| crystal | symmetry | system | theory | remark | result |
|---|---|---|---|---|---|
| low-density a-InGaZnO₄ model with ρ = 5.24 g·cm⁻³ | - | Ga atom (bonded to 4 O; 3.71 Å from the defect) at interstitial H (charge -1; as H on metal; nearest metals In at 1.8 Å, In at 1.9 Å, Zn at 2.6 Å, Ga at 2.8 Å and In at 3.4 Å) | r2SCAN meta-GGA | such values missed their lab check; a learned potential made the glass; usually not the lowest form at this charge; includes a lasting rearrangement of the glass; the sign means little, as η is near 1 | ⁷¹Ga quadrupolar coupling constant C_Q -12.5 MHz; quadrupolar asymmetry 0.91 |
| the gas-phase dissociation IrOBr → IrO + Br | - | - | ωB97M-V//ωB97X-D3(BJ) | not checked against measurements; unsure, as CCSD(T) disagrees; a ground state's spin is unsure | bond dissociation energy (BDE) at 0 K 3.31 eV |
| IrAl | Pm-3m | Cl migration by the interstitial mechanism, under 1 bar of Cl2, as if the solution stayed dilute and no compound formed | PBEsol + harmonic transition-state theory on rescaled r2SCAN geometries and vibrations | not checked against measurements; the real crystal is probably full of vacancies, unlike this ideal one; the small cell strains the interstitial, raising its energy; the small cell strains the saddle, raising its energy | log10 P (permeability in atoms/m/s, T = 100 °C) -96.2; log10 P (permeability in atoms/m/s, T = 400 °C) -45.4; log10 P (permeability in atoms/m/s, T = 800 °C) -21.9 |
| Ag | Fm3̄m, no. 225 | interstitial O diffusion, at the top of the highest barrier on the 3D diffusion pathway, 4 Ag neighboring O | r2SCAN meta-GGA | - | minimum O-Ag distance 2.10 angstrom; d(O–nearest ideal Ag site) 1.68 angstrom; site-to-site distance d for the O jump 1.77 angstrom |
| transition state of the gas-phase protolysis Co(tmeda)Cl2 + HI → Co(tmeda)ClI + HCl | - | quartet path; tmeda: tetramethylethylenediamine | ωB97X-D3(BJ) | - | distance between the H and Cl atoms of the bond being made 1.62 angstrom; forming-bond H-Cl Mayer BO 0.37 |
| W-doped Σ7 (321)[1̄11] symmetric tilt grain boundary in bcc Mo | - | A = 0.93 nm² per solute | r2SCAN meta-GGA | this method missed its lab check | min E_seg vs. substitutional solute in bulk Mo (E_seg < 0: segregation favored) 0.03 eV |
| CuAu-ordered GaAlAs2 | P-4m2 | interstitial W, an ordered alloy | r2SCAN meta-GGA | the spin is unsure; a lower state may be missing | μ_W in the PAW sphere at defect charge state q = +1 0.68 μ_B |
| gaseous NbFCl4 | - | name: tetrachlorofluoroniobium | ωB97M-V//ωB97X-D3(BJ) | not checked against measurements | IE_v 11.48 eV; first adiabatic ionization energy 10.41 eV; vertical EA 2.63 eV; adiabatic electron affinity EA_ad 3.39 eV; anion vertical detachment energy 3.69 eV |
| SiO₂(101) surface (α-cristobalite) bearing 4.9 OH/nm² as single silanols | - | reaction O-Hf(C5H5)(NMe2)2* + iPrOH → O-Hf(C5H5)(NMe2)(OiPr)* + HNMe2 (co-reactant's ligand exchange; following O-H* + HfCp(NMe2)3 → O-Hf(C5H5)(NMe2)2* + HNMe2; the grafted Hf is bonded to one O of the surface), surface supercell of 1.63 nm² | r2SCAN+rVV10 | this method missed its lab check on barriers; a higher saddle may lie on the way; a lower path may exist; other bonds change too | energy barrier of the reverse surface reaction, from adsorbed products 1.15 eV |
| gaseous AsH2(nPr) | - | - | PBE0-D3(BJ) | - | molecular dipole moment 1.10 D; highest occupied molecular orbital eigenvalue, ε_HOMO -7.15 eV; calculated E_LUMO − E_HOMO 6.85 eV; ZPE 288.0 kJ mol⁻¹; absolute entropy at 298 K (standard state) 333 J/(mol K); harmonic wavenumber of the most intense infrared absorption 2185 1/cm |
| GaAs | F4̄3m, no. 216 | Ti replacing Ga at the coherent twin interface with (111) twin plane, rotation twin, q = +1, ΔE = E(defect at twin) − E(defect in bulk on the polar fault's lower-energy side) | r2SCAN (VASP) | not checked against measurements; uncertain by about 0.005 eV from the potential step across the fault | E_site (hexagonal stacking, 1.2 Å from the fault midplane toward the anion face) -0.069 eV; E_site at d = 2.0 Å from the fault center (cation-face side, cubic layer) -0.044 eV; site energy E_site in cubic (ABC) stacking at a distance of 4.5 Å from the central plane of the fault in the anion-face direction -0.010 eV; E_site at d = 5.3 Å from the fault center (cation-face side, cubic layer) 0.005 eV |
| gas-phase dissociation SiMe2F⁺ → SiMe2⁺ + F | - | - | ωB97M-V//ωB97X-D3(BJ) | not checked against measurements | energy change on dissociation at 0 K 6.52 eV |
| TiN(001)/a-SiO₂/TiN(001) MIM structure with 1.7 added oxygen atoms per nm² | - | Ti atom (bonded to 4 N at 2.08 to 2.12 Å; 2.1 Å from the defect's centre; 2.1 Å into the electrode from the electrode's outer plane) at an N vacancy (4.2 Å into the electrode from the electrode's outer plane) in a stack | r2SCAN meta-GGA | one small model of the interface | ground-state net Bader charge on the titanium atom 1.31 e |
| CHF₃/Ir(111), clean surface | - | coverage 0.98 × 10¹⁴ cm⁻², molecular state | r2SCAN+rVV10 | - | closest nonbonded contact between adsorbate F and surface Ir 3.17 angstrom; largest-magnitude change in C-F bond length on adsorption (signed) -0.005 angstrom; largest-magnitude change in C-H bond length on adsorption (signed) 0.003 angstrom |
| pristine Rh(111) surface | - | reaction OMe* + H* → MeOH (ligand's removal by adsorbed hydrogen; following MeOH → OMe* + H*), surface supercell of 0.99 nm² | RPBE//r2SCAN+rVV10 | not checked against measurements; its electronic state is in doubt; r2SCAN+rVV10's magnetism here may be an artefact | net reaction energy to the desorbed, separated products -0.13 eV; reaction energy ΔE before by-product desorption, products adsorbed -0.12 eV; E_des of the gaseous product -0.01 eV |
| 3C-SiC:N (F-43m, 0.926% of Si sites, [N] = 4.5×10²⁰ cm⁻³) | - | neutral dopants in a periodic supercell, lattice constants fixed at the undoped r2SCAN values, 3m site symmetry, without SOC | TASK on r2SCAN geometries | not checked against measurements | electron–dopant coupling strength (RMS matrix element × cell volume, Δk = 1.44 Å⁻¹, 0.00 eV from the CB edge) 47 eV Å³ |